DFT results

CrSeBr (space group P3m1) | r2SCAN with spin–orbit coupling | orbital contribution to the Cr magnetic moment with spins oriented along the c axis 0.004 Bohr magnetons | orbital contribution to the Se magnetic moment with spins oriented along the c axis 0.008 Bohr magnetons | local orbital moment on Cr for spin quantisation along the a axis 0.005 Bohr magnetons | local orbital moment on Se for spin quantisation along the a axis 0.009 Bohr magnetons
Co1 Ru3 Y2 (space group No. 166) | r2SCAN with spin–orbit coupling | orbital contribution to the Y magnetic moment with spins oriented along the c axis -0.008 Bohr magnetons | local orbital moment on Ru for spin quantisation along the a axis -0.001 Bohr magnetons
MgIrAsO6 (space group P-31c) | r2SCAN with spin–orbit coupling | orbital contribution to the O magnetic moment with spins oriented along the c axis 0.008 Bohr magnetons | O orbital moment for magnetization along [1 −1 0] 0.013 Bohr magnetons
Ti12AgIn3 (space group P4/mmm) | r2SCAN with spin–orbit coupling | orbital contribution to the Ag magnetic moment with spins oriented along the c axis 0.011 Bohr magnetons | local orbital moment on Ag for spin quantisation along the a axis 0.010 Bohr magnetons
Cr1 N1 Pt1 V2 (space group No. 123) | r2SCAN with spin–orbit coupling | local orbital moment on Cr for spin quantisation along the a axis 0.001 Bohr magnetons
Mn1 Pt6 Zn1 (space group No. 123) | r2SCAN with spin–orbit coupling | orbital contribution to the Mn magnetic moment with spins oriented along the c axis 0.024 Bohr magnetons | local orbital moment on Mn for spin quantisation along the a axis 0.030 Bohr magnetons
Mn1 Rh9 Ti2 (space group No. 123) | r2SCAN with spin–orbit coupling | orbital contribution to the Mn magnetic moment with spins oriented along the c axis 0.016 Bohr magnetons | μ_orb of Mn (spins ∥ b) 0.014 Bohr magnetons
Ca3 Eu1 I8 (space group No. 166) | r2SCAN with spin–orbit coupling | orbital contribution to the Eu magnetic moment with spins oriented along the c axis -0.006 Bohr magnetons | local orbital moment on Eu for spin quantisation along the a axis -0.005 Bohr magnetons
Al2 Cr1 Zn1 (space group No. 119) | r2SCAN with spin–orbit coupling | orbital contribution to the Cr magnetic moment with spins oriented along the c axis -0.010 Bohr magnetons | local orbital moment on Cr for spin quantisation along the a axis -0.009 Bohr magnetons
Fe1 Pt3 V1 (space group No. 15) | r2SCAN with spin–orbit coupling | μ_orb of Fe (spins ∥ b) 0.071 Bohr magnetons | local orbital moment on V with [1 0 0.79] as the spin quantisation axis -0.031 Bohr magnetons | local orbital moment on Fe with [1 0 0.79] as the spin quantisation axis 0.067 Bohr magnetons
Ni4 Pd2 Pt3 (space group No. 12) | r2SCAN with spin–orbit coupling | Pd orbital moment for magnetization along [3 0 −4] 0.009 Bohr magnetons | μ_orb of Pd (spins ∥ b) 0.014 Bohr magnetons
Fe1 Pt3 Rh1 (space group No. 63) | r2SCAN with spin–orbit coupling | μ_orb of Fe (spins ∥ b) 0.072 Bohr magnetons | μ_orb of Rh (spins ∥ b) 0.058 Bohr magnetons | local orbital moment on Fe for spin quantisation along the a axis 0.074 Bohr magnetons | local orbital moment on Rh for spin quantisation along the a axis 0.030 Bohr magnetons
As1 Mn1 Ti1 (space group No. 189) | r2SCAN with spin–orbit coupling | orbital contribution to the Mn magnetic moment with spins oriented along the c axis 0.020 Bohr magnetons | Mn orbital moment for magnetization along [210] 0.019 Bohr magnetons
Fe1 Ir1 Mo1 Ni1 (space group No. 119) | r2SCAN with spin–orbit coupling | orbital contribution to the Mo magnetic moment with spins oriented along the c axis 0.014 Bohr magnetons | orbital contribution to the Ni magnetic moment with spins oriented along the c axis -0.007 Bohr magnetons | Mo orbital moment for magnetization along [110] 0.008 Bohr magnetons | Fe orbital moment for magnetization along [110] 0.073 Bohr magnetons
Ba3 Fe2 O8 Zr1 (space group No. 164) | r2SCAN with spin–orbit coupling | orbital contribution to the Fe magnetic moment with spins oriented along the c axis 0.013 Bohr magnetons | local orbital moment on Fe for spin quantisation along the a axis 0.015 Bohr magnetons
Fe1 Ni3 (space group No. 166) | r2SCAN with spin–orbit coupling | orbital contribution to the Fe magnetic moment with spins oriented along the c axis 0.056 Bohr magnetons | local orbital moment on Fe for spin quantisation along the a axis 0.049 Bohr magnetons
Mn1 Sb2 Ti6 (space group No. 189) | r2SCAN with spin–orbit coupling | orbital contribution to the Mn magnetic moment with spins oriented along the c axis 0.004 Bohr magnetons | local orbital moment on Mn for spin quantisation along the a axis 0.003 Bohr magnetons
Mg2 Mn1 N4 Sr1 (space group No. 31) | r2SCAN with spin–orbit coupling | orbital contribution to the Mn magnetic moment with spins oriented along the c axis -0.010 Bohr magnetons
Te3 Ti2 (space group No. 148) | r2SCAN with spin–orbit coupling | orbital contribution to the Te magnetic moment with spins oriented along the c axis 0.006 Bohr magnetons | local orbital moment on Te for spin quantisation along the a axis 0.005 Bohr magnetons
VSe2 (vanadium diselenide) (space group No. 12) | r2SCAN with spin–orbit coupling | μ_orb of Se (spins ∥ b) 0.009 Bohr magnetons | local orbital moment on V with [1 0 0.09] as the spin quantisation axis -0.015 Bohr magnetons | local orbital moment on Se with [1 0 0.09] as the spin quantisation axis 0.008 Bohr magnetons
CoIr6Zn (space group C2/m) | r2SCAN with spin–orbit coupling | μ_orb of Co (spins ∥ b) 0.051 Bohr magnetons | local orbital moment on Co with [1 0 0.52] as the spin quantisation axis 0.048 Bohr magnetons
Co1 Ga1 Rh1 Zr1 (space group No. 216) | r2SCAN with spin–orbit coupling | orbital contribution to the Rh magnetic moment with spins oriented along the c axis 0.015 Bohr magnetons
B1 Co3 Fe1 Y1 (space group No. 191) | r2SCAN with spin–orbit coupling | orbital contribution to the Fe magnetic moment with spins oriented along the c axis 0.048 Bohr magnetons | local orbital moment on Fe for spin quantisation along the a axis 0.054 Bohr magnetons
Cr2 Ni1 Pt9 (space group No. 123) | r2SCAN with spin–orbit coupling | orbital contribution to the Ni magnetic moment with spins oriented along the c axis 0.024 Bohr magnetons | local orbital moment on Ni for spin quantisation along the a axis 0.017 Bohr magnetons